Sc4S7O (space group #8) was studied in SevenNet-0 (machine-learned potential) (remark: doubtful: it relaxed to a cell whose proportions differ from the given one's by over 8%), where its cell volume per atom equals 18.9 Å³ per atom.